- CaPbSn2O6 (Pmm2, No. 25): DFT (PBE) density 6.938 g/cm³, mean distance to the nearest neighbour 2.133 Å, lattice constant a 4.073 Å, lattice constant b 8.174 Å, mean distance from the Ca site to its 12 nearest neighbours 2.894 Å